Within HSE06 on r²SCAN geometries, an O atom (bonded to 1 In and 2 Ga; 2.93 Å from the defect) at an O vacancy holding one H (charge -1; as H on metal; the missing O was bonded to 2 In and 1 Zn; nearest metals In at 2.1 Å, In at 2.1 Å, Zn at 2.2 Å, Zn at 2.7 Å and Zn at 3.6 Å) in amorphous InGaZnO4 of low density (4.75 g/cm³) (remark: such values missed their lab check; a learned potential made the glass; metals trap two of the electrons, and in HSE06 such forms are almost never as stable as charge +1) is found to have a ¹⁷O NMR quadrupolar coupling parameter C_Q of 5.24 MHz.